| crystal | symmetry | system | method | magnetic moment [μ_B/atom] |
|---|---|---|---|---|
| CoFeMo4B4 | P4/m, tetragonal | +2% (110) biaxial strain, out-of-plane dimension fixed | DFT (PBE) | 0.21 |
| SnNiLa3O8 | Cmcm, orthorhombic | - | PBE+U | 0.08 |